Calculated properties

Within PBE+D3, InGaS2 in P-3m1 is found to have a hole effective mass m_h* harmonically averaged over directions of 0.362 m₀.